Calculated properties

crystal; symmetry; method; lowest optical phonon at the zone centre (negative if imaginary) [cm⁻¹]
GeV₂C₂Sn; I-4m2; PET-OMat-S (machine-learned potential); -36.28